We ran r2SCANh on Li5Cu3S4 [P3m1] and found that its calculated minimum direct energy gap is 2.42 eV, its mass density is 3.51 g/cm³ and its energy above the lowest-energy combination of other phases is 58 meV atom⁻¹.
We ran HSE on hexagonal Li₂CuN [P6/mmm] and found that its calculated minimum direct energy gap is 1.10 eV.
We ran r²SCAN on RbAlSiO4 [Pna21] and found that its calculated minimum direct energy gap is 5.19 eV.
We ran HSE on LaZnNS [P63mc] and found that its calculated minimum direct energy gap is 3.41 eV and its mass density is 5.33 g/cm³.
When triclinic CaTi₂O₅ [P1̄] is calculated with HSE, the calculated minimum direct energy gap is 4.84 eV.
We ran HSE on Lu2AgAuTe4 [P21] and found that its calculated minimum direct energy gap is 1.56 eV.
We ran HSE on RbLi3TiO4 [P-1] and found that its calculated minimum direct energy gap is 5.74 eV.
We ran HSE on cubic Li₂CaGe [Fm3̄m] and found that its calculated minimum direct energy gap is 0.41 eV.